compound  space group  method  DOS within ~0.4 eV of EF [states/eV per atom]
Ag3Al2Sr  P6/mmm, no. 191  LDA  0.473